First-principles data

Within r²SCAN, Zr3C2As2 (P-3m1, no. 164) is found to have a bulk modulus of 160 GPa.
Within r²SCAN, Ta8NiPd (P4/mmm) is found to have a bulk modulus of 206 GPa.